DFT results

trigonal C$_{2}$IY$_{3}$ (space group P$\bar{3}$m1, trigonal), nitrogen at the carbon position, on 1 of 8 sublattice sites / DFT-r2SCAN / cell length a: 3.723 Å / cell parameter along the c axis: 10.36 Å / mean distance between the dopant and its 6 nearest neighbours: 2.546 Å / change in cell volume per atom: -1.282 %
cubic Ca$_{3}$Cu$_{8}$ (space group Im$\bar{3}$m, cubic) / DFT-r2SCAN / cell length a: 9.036 Å
trigonal ordered PtS$_{0.4}$Se$_{1.6}$ (space group P$\bar{3}$m1, trigonal), chlorine at the selenium position (site 2 of 4), on 1 of 32 sublattice sites / PBE+D3(BJ) / cell length a: 3.732 Å / cell parameter along the c axis: 23.97 Å / mean distance between the dopant and its 3 nearest neighbours: 2.564 Å / change in cell volume per atom: 0.365 %
trigonal Ge$_{3}$Si$_{2}$Sn (space group P3m1, trigonal), gallium at the tin position, on 1 of 4 sublattice sites / DFT-PBEsol / cell length a: 4.032 Å / cell parameter along the c axis: 9.926 Å / mean distance between the dopant and its 4 nearest neighbours: 2.416 Å / change in cell volume per atom: -1.967 %
CuPt-ordered In$_{0.5}$Ga$_{0.5}$Sb, cadmium at the gallium position, -1.5% (0001) biaxial strain ({111} of the parent cubic lattice), 1 out of 7 replaced / DFT-PBEsol / cell length a: 4.400 Å / cell parameter along the c axis: 22.29 Å / mean distance between the dopant and its 4 nearest neighbours: 2.765 Å / change in cell volume per atom: 0.676 %
WC-type CTa (space group P$\bar{6}$m2, hexagonal) / DFT-PBEsol / cell length a: 3.022 Å / cell parameter along the c axis: 2.860 Å / volumetric mass density: 14.17 g/cm^3 / average nearest-neighbor distance ⟨d$_{NN}$⟩: 2.256 Å / mean bond length at the C site for 6-fold coordination: 2.256 Å; vs lab value: CTa (fcc, Fm-3m): density = 14.5 g/cm³
NaCu2 (space group Fd-3m), Li substituting for Cu, 1 in 16 / DFT-r2SCAN / cell length a: 7.193 Å / mean distance between the dopant and its 6 nearest neighbours: 2.623 Å / change in cell volume per atom: 1.725 %
ScAlCl6 (space group R-3), Ti atom occupying an Al lattice site (TiAl), substitution level 1/4 / DFT-PBE / cell length a: 6.254 Å / cell parameter along the c axis: 16.72 Å / mean distance between the dopant and its 6 nearest neighbours: 2.420 Å / change in cell volume per atom: 1.156 %
Li3Al2GaO6 (space group C2/m) / DFT-PBEsol / cell length a: 4.924 Å / lattice parameter b: 8.528 Å / cell parameter along the c axis: 5.034 Å / volumetric mass density: 3.998 g/cm^3 / average nearest-neighbor distance ⟨d$_{NN}$⟩: 1.967 Å / lattice parameter β (conventional cell): 109.0 °
GaAlAs2 (space group P1), Se substituting for As (site 4 of 4), 1 in 16 / DFT-r2SCAN / cell length a: 4.050 Å / lattice parameter b: 6.935 Å / cell parameter along the c axis: 6.943 Å / mean distance between the dopant and its 4 nearest neighbours: 2.555 Å / change in cell volume per atom: 0.877 %
CuO (space group P42/mmc), N substituting for O, 12.5% N / DFT (LDA) / cell length a: 2.855 Å / cell parameter along the c axis: 5.041 Å / mean distance between the dopant and its 4 nearest neighbours: 1.880 Å / change in cell volume per atom: -0.684 %
AsGa / DFT-PBEsol / cell length a: 5.661 Å / volumetric mass density: 5.296 g/cm^3 / average nearest-neighbor distance ⟨d$_{NN}$⟩: 2.451 Å / mean bond length at the As site for 4-fold coordination: 2.451 Å; vs lab value: a = 5.653 Å (300 K), density = 5.31 g/cm³ (crystalline)
trigonal CGe$_{2}$Si$_{2}$Sn (space group P3m1, trigonal) / DFT-r2SCAN / cell length a: 3.800 Å / cell parameter along the c axis: 9.340 Å / volumetric mass density: 4.723 g/cm^3 / average nearest-neighbor distance ⟨d$_{NN}$⟩: 2.191 Å / closest atom–atom distance: 1.891 Å
monoclinic Ba$_{2}$Hf$_{3}$O$_{9}$Sr (space group P2/m, monoclinic) / DFT-PBEsol / cell length a: 5.842 Å / lattice parameter b: 4.129 Å / cell parameter along the c axis: 9.230 Å
Fe3CoPd4Ni4 (space group Pmm2) / DFT-PBEsol / cell length a: 3.623 Å / lattice parameter b: 3.632 Å / cell parameter along the c axis: 11.10 Å
rhombohedral C$_{3}$Hf$_{2}$NTi$_{2}$ (space group R$\bar{3}$m, rhombohedral), niobium at the titanium position, on 1 of 8 sublattice sites / DFT-PBE / cell length a: 3.184 Å / cell parameter along the c axis: 30.84 Å / mean distance between the dopant and its 6 nearest neighbours: 2.236 Å / change in cell volume per atom: 0.535 %